Computed values

formula & system & functional & remark & net s spin on the atom (in its PAW sphere) [electrons] & net p spin on the atom (in its PAW sphere) [electrons] \\
\hline
a-Ga-Zn-O (cation ratio Ga:Zn = 1:1) & O atom (neighbours Ga at 1.84 Å (which has 4 O), Zn at 2.05 Å (4 O), Ga at 2.06 Å (5 O), Ga at 2.29 Å (5 O); 2.44 Å from the defect) at interstitial H (charge 0; as H on metal; nearest metals Zn at 1.8 Å, Ga at 2.6 Å, Ga at 2.7 Å, Ga at 2.8 Å and Ga at 2.9 Å) & r²SCAN & a learned potential made the glass; this form is never the stable one in HSE06 & 0.005 & 0.104 \\
a-In-Ga-O (cation ratio In:Ga = 1:5) & O atom (neighbours Ga at 1.89 Å (which has 3 O), Ga at 1.91 Å (5 O), In at 2.04 Å (6 O); 3.63 Å from the defect) at an O vacancy holding one H (charge 0; as H on metal; the missing O was bonded to 3 Ga; nearest metals Ga at 1.9 Å, Ga at 1.9 Å, Ga at 2.0 Å, Ga at 3.1 Å and Ga at 3.6 Å) & HSE06 on r2SCAN geometries & a learned potential made the glass; this form is never the stable one in HSE06 & 0.008 & 0.049 \\